Simulation summary

HSE06 hybrid DFT run on tetragonal ordered Sc0.5In0.5N (P4/mmm) finished: theoretical min. direct gap = 1.761 eV